Simulation summary

1. the transition state of the gas-phase ligand exchange Cu(dmap)2 + SiH2Cl2 → CuH(dmap) + SiHCl2OCH(CH2N(CH3)2)(CH3), doublet path, step 1 of 2; dmap: 1-dimethylamino-2-propoxide: ωB97X-D3(BJ) Cu-O bond length (bond that breaks during the reaction) 2.12 Å, Cu-O MBO (bond broken on reaction) 0.25, Si-H bond length (bond that breaks during the reaction) 1.58 Å, Si-H MBO (bond broken on reaction) 0.67, Cu-H internuclear distance for the bond formed in going from reactants to products 1.88 Å, Mayer bond index of the Cu-H bond that the reaction creates 0.28
2. gaseous Cu(OH)(iPr-amd)⁻, singlet, rearranged, anion of: (N,N'-diisopropylacetamidinato)(hydroxo)copper: ωB97X-D3(BJ) r(Cu-O) 1.836 Å, shortest copper–nitrogen distance 1.895 Å
3. reactant complex of the gas-phase protolysis Cu(hfac)(cod) + CH3OH → Cu(CH3O)(cod) + Hhfac, singlet; Hhfac: hexafluoroacetylacetone (enol), cod: 1,5-cyclooctadiene, hfac: hexafluoroacetylacetonate: ωB97X-D3(BJ) Cu-O bond length (bond that breaks during the reaction) 2.01 Å, Cu-O MBO (bond broken on reaction) 0.73, H-O bond length (bond that breaks during the reaction) 0.97 Å, H-O MBO (bond broken on reaction) 0.95, Cu-O internuclear distance for the bond formed in going from reactants to products 3.66 Å, Mayer bond index of the Cu-O bond that the reaction creates 0.02